{"compound": "H_O in low-density a-InGaZnO4 (4.75 g/cm³)", "method": "HISS", "remark": "a learned potential made the glass; not checked against measurements; leaves out levels buried in the valence band; some of its traps are shallow in r2SCAN, and may ionise in a larger cell", "standard deviation over sites of the filled Kohn-Sham defect level (charge -1) [eV]": 0.49}